Calculated properties

Task: estimate the r2SCAN+rVV10 result for BeSnF4 in P4/n, No. 85.
Answer: mean atomic volume 12.7 Å³ per atom

Q: What does hybrid DFT (HSE06) give for Sb2Te2S in Pm, No. 6?
A: The computed E_g^dir is 1.04 eV.